Q: What does r2SCAN ΔSCF on r2SCAN+rVV10 geometries give for a surface Al atom (bonded to 3 N; 2.0 Å below the adsorbate-free surface's top heavy atom) beside intact adsorbed HNMe2 on (0001)-oriented AlN with three-quarters of a monolayer of fluorine atoms, referenced to the topmost aluminum layer (adsorbed at a surface density of 1.00 × 10¹⁴ per cm²) (remark: its lab check passed, but had no case like this; the slab has an unscreened polarization field; a bond of the surface opens)?
A: The screening component of the substrate-referenced aluminum 2p3/2 binding-energy shift is 0.15 eV.